Task: estimate the HSE06+D3 result for a 2D sheet of HfS2Se4Sn2 in C2/m (N = 2 layers).
Answer: electron affinity χ 5.37 eV

Task: estimate the HSE06 result for the AgAuK2O4 (010) surface in Amm2 (8.6-Å-thick slab).
Answer: calculated lowest direct bandgap 2.420 eV

Task: estimate the HSE06+D3 result for a 2D sheet of I2S2Ti in P-1 (N = 2 layers).
Answer: calculated VBM–CBM gap 1.75 eV

Task: estimate the r2SCAN result for the GeNiZr (100) surface in Pnma (9.8-Å-thick slab).
Answer: density of electronic states g(E) within roughly 0.2 eV on either side of the Fermi level 0.549 states/eV per atom

Q: What does PBEsol give for Ge2ScY in Pmc21?
A: The density of electronic states g(E) within roughly 0.2 eV on either side of the Fermi level is 0.479 states/eV per atom.

Task: estimate the PBEsol result for a Se-on-Br substitution (Se_Br) in AcBrO in P4/nmm (x_Se = 25%).
Answer: calculated largest Eg near the Fermi energy 3.265 eV and calculated E_gap (HOMO-LUMO) 0.000 eV

Task: estimate the r2SCAN result for the inverse Heusler CoFe2Ge (110) surface (6.0-Å-thick slab).
Answer: density of electronic states g(E) within roughly 0.2 eV on either side of the Fermi level 0.780 states/eV per atom, DOS spin polarization near EF -49.36 % and largest on-site spin moment 2.992 μ_B

Task: estimate the r2SCAN result for a Ca-on-Mg substitution (Ca_Mg) in AuCuMgO4 in Imma (site fraction 1/4).
Answer: lattice parameter a 5.469 Å, b 5.849 Å, unit-cell parameter c 12.10 Å, average of the 4 shortest interatomic distances from the doping site 2.205 Å and relative change in mean atomic volume 3.743 %

Task: estimate the PBE0 result for Mg3Nb6O11 in P-3m1.
Answer: calculated largest Eg near the Fermi energy 1.962 eV and calculated E_gap (HOMO-LUMO) 1.962 eV

Task: estimate the PBEsol+DMFT result for the (110) surface of CoFe in Pm-3m (5.9 Å film).
Answer: calculated VBM–CBM gap 0.00 eV
In experiments on bulk CoFe (phase not stated), the band gap is 0 eV (metallic, no gap).

Q: What does r2SCAN give for AlSc2Y in P4/mmm?
A: The lattice parameter a is 4.544 Å and the unit-cell parameter c is 4.570 Å.

Task: estimate the HSE06+D3(BJ) result for an Al-on-Ga substitution (Al_Ga) (site 3 of 3) in Ga3InTe4 in P63mc (site fraction 1/18).
Answer: calculated largest Eg near the Fermi energy 0.961 eV and calculated E_gap (HOMO-LUMO) 0.961 eV

Task: estimate the r2SCAN result for a neutral O interstitial in Nb4GaS8 in F-43m (26-atom cell).
Answer: density of electronic states g(E) within roughly 0.4 eV on either side of the Fermi level 0.308 states/eV per atom

Task: estimate the PBEsol result for Co6Ge4ScSi2 in P6/mmm.
Answer: C33 471.5 GPa, C44 100.4 GPa, Poisson's ratio (Hill) 0.244, longitudinal acoustic velocity (polycrystalline average) 6.765 km/s, speed of sound (shear waves, polycrystal) 3.938 km/s and θD from the mean sound velocity 563.4 K

Task: estimate the r2SCAN result for an Ag-on-Mg substitution (Ag_Mg) (site 1 of 2) in CoMg2O6W in R3 (site fraction 1/8).
Answer: net spin magnetic moment per cell 13 μ_B

Q: What does PBEsol give for Mg3Rh2RuSn3 in P-62m (remark: doubtful)?
A: The density of electronic states g(E) within roughly 0.2 eV on either side of the Fermi level is 0.430 states/eV per atom.